Calculated properties

Calculations on an antiparallel CdI2-type ZnCl2 bilayer sliding from AbC AcB to AbC BaC stacking (anion positions in capital letters, lowest atomic plane first) with r2SCAN+rVV10 (remark: not checked against measurements; rough, as the fitted sliding curve is poor) yield a shear-type domain boundary energy (Frenkel-Kontorova) of 0.401 eV/nm, a Frenkel-Kontorova tensile soliton energy of 0.712 eV/nm and a width of a tensile domain wall in the Frenkel–Kontorova model of 5.77 nm.
Calculations on Mn on Ga's site next to a vacancy of Ga in wurtzite GaN [P63mc] (charge +1, spin 2, about C1 symmetry, nucleus: Mn with 4 N at 1.68 to 1.86 Å, part of the defect and with the most spin) with hybrid DFT (HSE06) (remark: not checked against measurements; a state with opposed spins is lower; the ground state is unsure) yield an e²Qq/h (⁵⁵Mn) of -31.1 MHz and an asymmetry parameter of the electric-field-gradient (EFG) tensor of 0.88.
With HSE06 on r2SCAN geometries, we obtain for an O atom (bonded to 3 Ga; 2.60 Å from the defect) at interstitial H (charge -1; as a hydroxyl; nearest metals Ga at 2.3 Å, In at 2.6 Å, In at 2.7 Å, Ga at 2.7 Å and Ga at 2.7 Å) in amorphous indium gallium oxide with an atomic In:Ga ratio of 1:1 (remark: such values missed their lab check; a learned potential made the glass; metals trap two of the electrons, and in HSE06 such forms are almost never as stable as charge +1; includes a lasting rearrangement of the glass) a C_Q(¹⁷O) of 3.97 MHz.
Calculations on Ag replacing In (Ag_In) in c-In2O3 (charge -1, spin 1/2, on the In site with 6 O at a mean 2.19 Å, about C2 symmetry, nucleus: O with 1 Ag at 2.12 Å and 3 In at 2.15 to 2.20 Å, 2.12 Å from the atom with the most spin, mean of 2 alike) with DD-PBE0 on HSE06 geometries (remark: the sign means little, as η is near 1) yield a ¹⁷O quadrupolar coupling constant CQ of -1.93 MHz.
With r2SCAN-D4/SMD//B3LYP-D4 with no outer waters, we obtain for the aqueous conversion of [Ge(C2H4O2)(OH)3]⁻ (trigonal bipyramidal, singlet, ligand bound by 2 alcohol O) to [Ge(C2H5O2)(OH)4]⁻ (trigonal bipyramidal, singlet, ligand bound by 1 alcohol O, protonated at alcohol O) (balanced by liquid water; ligand, in any protonation state: ethylene glycol) (remark: not checked against measurements) a standard Gibbs energy difference (products − reactants) at 25 °C of 24.3 kJ/mol.
With HSE06 on r2SCAN geometries, we obtain for an O atom (bonded to 2 Ga and 1 Zn; 3.72 Å from the defect) at interstitial H (charge +1; as a hydroxyl; nearest metals Ga at 2.4 Å, Ga at 2.5 Å, Zn at 2.5 Å, Ga at 2.6 Å and Ga at 3.4 Å) in amorphous gallium zinc oxide with an atomic Ga:Zn ratio of 2:1 (remark: such values missed their lab check; a learned potential made the glass; includes a lasting rearrangement of the glass) a C_Q(¹⁷O) of -5.41 MHz.
With RPBE//rev-vdW-DF2, we obtain for the gas–solid reaction 1 MoO2Br2(g) + 5/2 SiH4(g) → 1 MoSi2(s) + 1/2 SiBr4(g) + 3 H2(g) + 2 H2O(g) (remark: this method missed its lab check, putting depositions too far uphill) a ZPE-uncorrected reaction energy (electronic energies only) of -1.84 eV, a reaction Gibbs energy at 200 °C with all gaseous species at partial pressures of 1 bar of -2.48 eV, a reaction Gibbs energy at 300 °C with all gaseous species at partial pressures of 1 bar of -2.66 eV and a reaction Gibbs energy at 400 °C with all gaseous species at partial pressures of 1 bar of -2.85 eV.
Calculations on a suspended (100)-oriented film, 0.41 nm in thickness, of tetragonal SiTa2 [No. 140] (4 atomic layers, Si-terminated on both sides, T = 300 K, transport along [001]) with PBEsol + non-self-consistent spin-orbit coupling on rescaled r2SCAN geometries (remark: not checked against measurements) yield a ballistic Landauer conductance per width of 4.23 G₀/nm, a conductance per unit cross-section in the ballistic limit of 0.801 ×10¹⁵ S/m², a per-area ballistic conductance ratio (G/A)/(G/A)_bulk of 2.47 and an electrical conductivity normalized to the bulk value for the same constant relaxation time of 2.34.
With transition-state theory on RPBE//r2SCAN+rVV10, we obtain for the ligand transfer Cl* + HBr → Br* + HCl, which hands Br to a top Hf atom (originally bonded to 4 O and 3 Cl) on chlorinated m-HfO2(-111), Cl areal density 9.2 × 10¹⁴ cm⁻² (in-plane supercell area: 1.31 nm2) (remark: r2SCAN+rVV10 missed its lab check on barriers; a lower path may exist; includes the strain of a crowded layer) a log10 of the gas-surface reaction rate per open site in s⁻¹ at 1 Torr and 150 °C, gas phase as the initial state of -17.4, a log10 of the gas-surface reaction rate per open site in s⁻¹ at 1 Torr and 250 °C, gas phase as the initial state of -13.6 and a log10 of the gas-surface reaction rate per open site in s⁻¹ at 1 Torr and 350 °C, gas phase as the initial state of -11.1.
Calculations on the etch step *Zr + *OH + HI(g) → *Zr-I + H2O(g) (HI turning OH into H2O) on hydroxylated monoclinic ZrO2(001), with 7.5 bridging OH per nm² (1.07 nm² cell) with HSE06-D3(BJ)//r2SCAN+rVV10 yield a lowest unoccupied energy level of the slab relative to vacuum after the reaction step and removal of any gaseous product of -3.06 eV.
With DD-r2SCAN, we obtain for B on Si's site next to a vacancy of O in Si2N2O [Cmc21] (in its lowest form at each charge) (remark: the supercell may bias an open shell's anisotropy; not checked against measurements) a lowest eigenvalue of the elastic dipole tensor in charge state 0 (positive for lattice expansion) of -6.8 eV, a middle principal value of the elastic dipole tensor Pij at q = 0 (positive = expands the crystal) of -4.0 eV and a largest principal value of the elastic dipole tensor in charge state 0 (positive for lattice expansion) of 0.4 eV.
Calculations on an O atom (bonded to 2 In and 1 Ga; to 2 In and 2 Ga without the defect; 2.18 Å from the defect) at an O vacancy (charge +2; the missing O was bonded to 1 In and 2 Ga; nearest metals In at 1.9 Å, Ga at 2.2 Å, Ga at 2.7 Å, Ga at 3.4 Å and Ga at 3.5 Å) in amorphous In-Ga-Zn oxide (In:Ga:Zn = 3:2:1) with DFT (r2SCAN) (remark: such values missed their lab check; a learned potential made the glass; includes a lasting rearrangement of the glass) yield a C_Q(¹⁷O) of 4.48 MHz and an EFG tensor asymmetry of 0.53.
With r2SCAN+rVV10, we obtain for a Pca2_1 Hf0.5Zr0.5O2(001) ferroelectric capacitor with Si-terminated CoSi2(001) electrodes under short-circuit boundary conditions (8 cation planes thick, ordered alloy, fluorite-type CoSi2 strained to fit the film, abrupt single-domain model, polarization counted from cubic fluorite, with 1/2 N added for each outermost cation at its top interface, polarized away from the top interface) (remark: not checked against measurements; the electrode is strained by up to 5.1%) an out-of-plane internal field E_int in the film (positive if parallel to the polarization) of 1.9 MV/cm.
Calculations on gaseous BCl(AsH3) (name: (arsine)chloroboron) with PBE0-D3(BJ)//ωB97X-D3(BJ) (remark: not checked against measurements; the neutral has a lower form; this method's vertical and adiabatic electronic energies are in an impossible order, so at least one is poor) yield an adiabatic EA with rearrangement of the anion of 3.41 eV.
With harmonic transition-state theory on r2SCAN+rVV10//rev-vdW-DF2, we obtain for the Ir(111) surface step CH3CH2OH(a) → CH3CH2O(a) + H(a) (1.9 MeCp/nm² preadsorbed) (periodic surface cell of 1.61 square nanometres) (remark: the same calculation in rev-vdW-DF2 missed its lab check on clean surfaces' barriers; any barrier to entering the layer is left out) a log10 of the reactive sticking probability at 300 °C, assuming no blocking by the layer of -1.9.
Calculations on the aqueous Ti(OH)3-OTi(OH)3 + HF2⁻ reaction (Ti–O cleavage, TiO2 cluster model) (1 extra explicit water, etchant concentration 1 mol dm⁻³, route on which the metal binds the new group first) with ωB97M-V/SMD//B3LYP-D4 (remark: this method missed its lab check; the metal has fewer neighbors than in many solids, so may react far more easily than its film; the metal may hold too few waters; with so few waters the barrier may be far off; ωB97M-V's barriers on metals are below measured ones; forms with a further bridge, which can be much lower, were left out) yield a contribution of the gas-phase electronic energy to Δ‡G at T = 25 °C of 55.7 kJ/mol, a continuum solvation component of the Gibbs free energy barrier at 25 °C of -19.5 kJ/mol, a ΔZPVE term in ΔG‡ (25 °C) of 2.1 kJ/mol, a thermal contribution to the activation enthalpy (excluding zero-point energy) at 25 °C of -4.3 kJ/mol and an entropic contribution (−TΔS‡) to the Gibbs free energy of activation at 25 °C of 10.3 kJ/mol.
With r2SCAN+rVV10, we obtain for AlN (wurtzite), Mg content 8.33% and Zr content 8.33% of cation sites ((0001) epitaxial film, biaxial strain of -3%, alloy modelled by one Al40Mg4Zr4N48 SQS, spatially uniform P reversal passing through hexagonal BN-like layers) a volume per cation site (TS) of 19.36 Å³, a c/a ratio at the transition state of 1.532 and a calculated energy gap (at the transition state) of 2.2 eV.
Calculations on a slab model of the tetragonal Hf0.5Zr0.5O2 (100) surface (P42/nmc, free-standing, 8 cation layers) (indices based on a 3.6 × 3.6 × 5.2 Å unit cell, alternating Hf/Zr layers, 1 NH substituted for O per 37 Å² on each side) with r2SCAN+rVV10 (remark: not checked against measurements; it may have no barrier to the lower form; sensitive to the arrangement of H; only metastable; the k-mesh can miss a band edge) yield an electron affinity from the bulk CBM, averaged over both surfaces of 1.77 eV.
Calculations on an extra Ni atom in amorphous silicon oxycarbide with 9% C and no H (charge 0, mean over cells' lowest sites) with DFT (r2SCAN) (remark: this method missed its lab check; the glass is a bond-switching model) yield a d_min(Ni–X), X = any neighbouring atom of 1.96 Å.
Calculations on the reaction HCOOH* + O* → HCOO* + OH* on Ru(0001) precovered with 5.9 O per nm² (periodic surface cell of 1.02 square nanometres) with harmonic transition-state theory on r2SCAN+rVV10//rev-vdW-DF2 (remark: the same calculation in rev-vdW-DF2 missed its lab check on clean surfaces' barriers) yield a base-10 logarithm of the per-site forward rate constant in s⁻¹ at 200 °C and unit coverages of 10.7, a base-10 logarithm of the per-site forward rate constant in s⁻¹ at 300 °C and unit coverages of 11.1, a base-10 logarithm of the per-site forward rate constant in s⁻¹ at 400 °C and unit coverages of 11.4 and a log10 of the reverse rate coefficient in s⁻¹ per surface site at 300 °C, for unit coverages of the reacting species of 8.6.
Calculations on Pt(MeCp)Me3 adsorbed on Si(111), with one Cl on each top Si atom (coverage 0.87 per nm², intact) with ωB97M-V//r2SCAN+rVV10 (remark: not checked against measurements) yield an adsorption energy, defined as E(adsorbate/surface) − E(surface) − E(free adsorbate) of -0.56 eV.
With PBE0-D3(BJ)/SMD//B3LYP-D4, we obtain for the aqueous Y(OH)F(H2O)-OY(OH)2(H2O) + OH⁻ reaction (Y–O cleavage, Y2O3 cluster model) (hydrolytic pathway, 1 M etchant, 3 added explicit waters) (remark: this method missed its lab check; includes the metal's uptake of water; the metal may hold too few waters; forms with a further bridge, which can be much lower, were left out) a transition-state Gibbs energy with respect to the separated reactants (Y–O scission, 25 °C) of -32.5 kJ/mol and a product-complex free energy at 25 °C, referenced to the free reactants of -39.1 kJ/mol.
Calculations on K on Sr's site in cubic SrTiO3 [Pm-3m] (with the pure elements as reservoirs) with hybrid DFT (HSE06) (remark: the perfect host is probably unstable at 0 K; not checked against measurements) yield an E_form (EF at midgap) of 3.74 eV, a thermodynamically stable charge state at EF = E_VBM + Eg/2 of -1 e and an E_f(q = -1, EF = E_VBM) of 5.40 eV.
Calculations on 4-atom Zn cluster on the Al(111) surface (lowest-lying isomer found, unreacted with the support) with r2SCAN+rVV10 (remark: this method missed its lab check) yield a cluster binding energy per atom vs. separated adatoms on the surface (positive = bound) of 0.36 eV, a dissociation energy for loss of one atom as an isolated adatom of 0.55 eV, a per-atom energy with the bulk metal as zero of 0.37 eV, an energy released per atom on forming the adsorbed cluster from free gas-phase atoms (positive if exothermic) of 1.31 eV and an energy to split into supported clusters of 2 and 2 atoms of 0.74 eV.
Calculations on AlI3 adsorbed on the mixed aluminum/cobalt-terminated (110) face of CoAl already covered with 3.3 CH2CHCH2 species per square nanometer (periodic surface cell of 0.91 square nanometres) with RPBE//rev-vdW-DF2 (remark: the same calculation in rev-vdW-DF2 missed its lab check on clean surfaces) yield an energy of adsorption (negative = exothermic) of 0.15 eV.
With transition-state theory with Eckart tunneling on PW6B95-D3(BJ)//ωB97X-D3(BJ), we obtain for the protolytic elimination of HF from WOFI3 + HI to form WOI4 in the gas phase (remark: the same calculation in ωB97M-V missed its lab check on rates) a log₁₀ of the second-order rate constant (cm³ molecule⁻¹ s⁻¹) in the infinite-pressure limit at 100 °C of -20.3, a log₁₀ of the second-order rate constant (cm³ molecule⁻¹ s⁻¹) in the infinite-pressure limit at 200 °C of -19.0, a log₁₀ of the second-order rate constant (cm³ molecule⁻¹ s⁻¹) in the infinite-pressure limit at 300 °C of -18.2 and a log₁₀ of the second-order rate constant (cm³ molecule⁻¹ s⁻¹) in the infinite-pressure limit at 400 °C of -17.6.
Calculations on an excess Rh atom in non-crystalline Ta3N5 (in charge state +3, EF = (E_VBM + E_CBM)/2, averaged over the most favourable site per cell) with DD-PBE0 on r2SCAN geometries (remark: not checked against measurements; a learned potential made the glass) yield a solution energy relative to a free Rh atom of -5.68 eV.
Calculations on the reactant complex of the gas-phase protolysis Zr(CH3O)3Cl + CH3OH → Zr(CH3O)4 + HCl (singlet) with PBE0-D3(BJ)//ωB97X-D3(BJ) (remark: not checked against measurements) yield a H − H(separated reactants) at 298 K of -49.9 kJ/mol.
With transition-state theory on r2SCAN+rVV10, we obtain for the reaction Si-O + CH3OH → Si-OCH3 + H-O of one molecule with one Si-O bond in Si36O75H6 model of amorphous SiO2 with a 1:6 OH-to-Si ratio (representative scissile bond of 1.64 Å, attacked Si center 4-fold coordinated by O, departing O 2-fold by Si with a bond angle of 132°) (remark: not checked against measurements; the glass is a bond-switching model; may be several orders of magnitude too high; leaves out any barrier to the bond's final parting; includes a lasting rearrangement of the glass; no tunnelling or back reaction) a reaction rate per bond at 25 °C in equilibrium with a gas reservoir at 1 bar (log10 of the value in s⁻¹) of -22.5.
With B2GP-PLYP-D3(BJ)//ωB97X-D3(BJ), we obtain for the gas-phase ion-pair formation e⁻ + Hf(GeH3)(NMe2)3 → Hf(NMe2)3⁺ + GeH3⁻ + e⁻ (remark: not checked against measurements) a thermochemical threshold at 0 K of 6.95 eV.
Calculations on the S-H pair (S_O–H_i) in α-quartz O2Si (charge 0, spin 1/2, about C1 symmetry, nucleus: O with 2 Si at 1.60 to 1.61 Å, 2.4 Å from the atom with the most spin) with r2SCAN on HSE06 geometries (remark: this charge is never the stable one; in a test radical the isotropic part was over 25% off the all-electron value) yield a ¹⁷O A_iso of -30.0 MHz and a ¹⁷O dipolar hyperfine coupling T (A∥ = a_iso + 2T) of -3.95 MHz.
With binary-encounter-Bethe (BEB) theory on G0W0 levels//ωB97X-D3(BJ), we obtain for gaseous InCl2(OMe) (name: dichloro(methoxo)indium) (remark: not checked against measurements) a total electron-impact ionization cross section Q_ion(100 eV) of 15.0 Å², a total electron-impact ionization cross section Q_ion(200 eV) of 12.2 Å², a total electron-impact ionization cross section Q_ion(500 eV) of 7.34 Å² and a total electron-impact ionization cross section Q_ion(1000 eV) of 4.51 Å².